{"compound": "monoclinic Ni₅Pt₂", "space_group": "C2/m, monoclinic", "system": "(100) surface plane, t_film = 7.9 Å", "method": "hybrid DFT (HSE06)", "remark": "doubtful", "work function [eV]": 4.6}
{"compound": "Pt₄Ta₃", "system": "film, in (110) orientation,, about 7 Å thick, with titanium in place of the outermost tantalum", "method": "hybrid DFT (HSE06)", "work function [eV]": 4.7}
{"compound": "orthorhombic Pd₃S", "space_group": "Cmcm, orthorhombic", "system": "(100) surface plane, t_film = 14.6 Å", "method": "r²SCAN+SOC", "work function [eV]": 4.2}
{"compound": "orthorhombic InNi₅", "space_group": "Cmmm, orthorhombic", "system": "(100) surface plane, t_film = 5.5 Å", "method": "hybrid DFT (HSE06)", "remark": "doubtful", "work function [eV]": 4.3}
{"compound": "trigonal Ni₂LaMgAs₂", "space_group": "P3̄m1, trigonal", "system": "(101̄0) surface plane, t_film = 10.7 Å", "method": "hybrid DFT (HSE06)", "work function [eV]": 4.6}
{"compound": "trigonal Pt₂LaSrP₂", "space_group": "P3̄m1, trigonal", "system": "(112̄0) surface plane, t_film = 4.1 Å", "method": "DFT (PBEsol)", "work function [eV]": 3.6}
{"compound": "ZrSnSe4", "space_group": "C2/m", "system": "sheet, 2 layers", "method": "WC", "work function [eV]": 5.9}
{"compound": "rhombohedral ZnCuPt₂", "space_group": "R3̄m, rhombohedral", "system": "(112̄0) surface plane, t_film = 4.1 Å", "method": "DFT (PBEsol)", "work function [eV]": 5.0}
{"compound": "monoclinic Ti₄HfC₂N₃", "space_group": "C2/m, monoclinic", "system": "(001) surface plane, t_film = 4.8 Å", "method": "DFT (PBEsol)", "work function [eV]": 4.0}
{"compound": "LaZr2Ga2", "space_group": "I4/mmm", "system": "(100) surface, 4.3 Å film", "method": "DFT (r2SCAN)", "work function [eV]": 3.2}
{"compound": "tetragonal ZnCoTi₂", "space_group": "P4/mmm, tetragonal", "system": "(110) surface plane, t_film = 10.6 Å", "method": "DFT (r2SCAN)", "work function [eV]": 4.3}
{"compound": "Heusler GaCo₂Ta", "system": "(110) surface plane, t_film = 4.2 Å", "method": "DFT (r2SCAN)", "remark": "doubtful", "work function [eV]": 4.5}
{"compound": "hexagonal Cu₃Pt", "space_group": "P6₃/mmc, hexagonal", "system": "(0001) surface plane, t_film = 4.2 Å", "method": "DFT-LDA", "work function [eV]": 5.4}
{"compound": "tetragonal Sc₃BC₃", "space_group": "P4/mmm, tetragonal", "system": "(110) surface plane, t_film = 11.7 Å", "method": "vdW-DF2", "work function [eV]": 4.1}
{"compound": "monoclinic NiPS", "space_group": "P2₁/c, monoclinic", "system": "(100) surface plane, t_film = 11.0 Å", "method": "DFT (PBEsol)", "work function [eV]": 5.0}
{"compound": "tetragonal Fe₄LuGe₂", "space_group": "P4₂/mnm, tetragonal", "system": "(100) surface plane, t_film = 7.0 Å", "method": "hybrid DFT (HSE06)", "remark": "doubtful", "work function [eV]": 4.7}
{"compound": "tetragonal Cu₂Ag₂Co₃", "space_group": "I4mm, tetragonal", "system": "(100) surface plane, t_film = 4.0 Å", "method": "HISS", "work function [eV]": 4.0}
{"compound": "La2Ag2O5", "space_group": "C2/m", "system": "(100) surface, 18.4 Å film", "method": "r²SCAN-L", "work function [eV]": 4.7}
{"compound": "USi3", "space_group": "Pm-3m", "system": "(311) surface, 12.0 Å film", "method": "DFT (r2SCAN)", "work function [eV]": 4.0}
{"compound": "rhombohedral GaZnAg₂Sc₄", "space_group": "R3̄m, rhombohedral", "system": "(112̄0) surface plane, t_film = 9.5 Å", "method": "SOGGA", "work function [eV]": 3.8}
{"compound": "tetragonal Al₂GaV₅", "space_group": "I4/mmm, tetragonal", "system": "(100) surface plane, t_film = 3.7 Å", "method": "DFT (PBEsol)", "work function [eV]": 4.4}
{"compound": "orthorhombic WTa₅", "space_group": "Cmmm, orthorhombic", "system": "(100) surface plane, t_film = 13.8 Å", "method": "hybrid DFT (HSE06)", "work function [eV]": 4.9}
{"compound": "hexagonal CuFe₃Sc₂", "space_group": "P6₃/mmc, hexagonal", "system": "(101̄0) surface plane, t_film = 12.5 Å", "method": "r²SCAN+rVV10", "work function [eV]": 3.4}
{"compound": "tetragonal BiAu₂Y₂", "space_group": "P4/mbm, tetragonal", "system": "(100) surface plane, t_film = 3.9 Å", "method": "optB88-vdW", "work function [eV]": 4.5}